Computed values

## Mg2Cd3Se5 (space group I-4m2), Bi substituting for Se (site 1 of 3), 1 in 25
GGA-PBEsol results
substitution energy: 2.72 eV

## AgPd6Pt (space group No. 225), substitutional Fe impurity at the Pd site, sublattice concentration 1/24
OFR2 results
remark: doubtful: it includes the strain energy of another functional's geometry
substitution energy: -0.41 eV

## zirconium(II) iodide, substitutional Cl impurity at the I site (site 1 of 2) in a sheet, sublattice concentration 1/24
r2SCAN+D3(BJ)-ATM results
substitution energy: -0.91 eV

## W3VS7Se (space group P3m1), Te substituting for Se, 1 in 4
r2SCAN+D3(BJ) results
substitution energy: 1.07 eV

## SnPb4Se2Te3 (space group No. 42), substitutional Sb impurity at the Pb site (site 3 of 4), sublattice concentration 1/12
HSE06 results
remark: doubtful
substitution energy: 1.45 eV

## CaC2-type barium dioxide, substitutional Be impurity at the O site, sublattice concentration 1/32
WC results
remark: doubtful: it includes the strain energy of another functional's geometry
substitution energy: 2.76 eV

## ZnCd3Se2Te2 (space group No. 6), substitutional Cl impurity at the Se site (next to 3 Cd and 1 Zn), sublattice concentration 1/8
SevenNet-0 (machine-learned potential) results
substitution energy: -0.35 eV

## Al3GaB4N8 (space group No. 8), substitutional O impurity at the N site (site 3 of 8), sublattice concentration 1/16
vdW-DF results
remark: doubtful: it includes the strain energy of another functional's geometry
substitution energy: 0.48 eV

## CdAg2SiSe4 (space group No. 121), substitutional Sb impurity at the Cd site, sublattice concentration 1/4
BEEF-vdW results
substitution energy: 1.76 eV

## Cu6Ta7 (space group No. 166), substitutional Hf impurity at the Ta site (12-fold site), sublattice concentration 1/28
PET-OMAD-S (machine-learned potential) results
substitution energy: 0.05 eV

## Ni4Ti3 (space group No. 148), substitutional Y impurity at the Ti site, sublattice concentration 1/12
HSE06 results
substitution energy: 0.56 eV

## AgBSe2 (space group No. 1), substitutional Sb impurity at the Se site (site 2 of 4), sublattice concentration 1/16
r²SCAN results
remark: doubtful: it includes the strain energy of another functional's geometry
substitution energy: 2.39 eV

## TlScCs2I6 (space group No. 148), substitutional Se impurity at the I site, sublattice concentration 1/18
GGA-PBEsol results
substitution energy: 1.60 eV

## Cu3AsS4 (space group No. 215), substitutional Te impurity at the S site, sublattice concentration 1/16
GGA-PBEsol results
substitution energy: 0.77 eV

## fluorite-type platinum dialuminide, substitutional Si impurity at the Pt site, sublattice concentration 1/8
GGA-PBEsol results
substitution energy: 1.83 eV

## SnCaBa2Se4 (space group No. 10), substitutional Bi impurity at the Sn site, sublattice concentration 1/4
r²SCAN results
substitution energy: 1.13 eV